Simulation summary

| formula | space group | theory | density [g/cm³] | energy above competing phases [meV/atom] | cohesive energy [eV/atom] |
|---|---|---|---|---|---|
| BiO(PO₄) | #19 | r2SCAN | 5.18 | 249 | 4.38 |